Calculated properties

DFT (r2SCAN) predicts that FePdAu (I4mm) has a product of resistivity and electron mean free path along the least favourable axis of 11.0 ×10⁻¹⁶ Ω m² and a transport spin polarization of 54 %.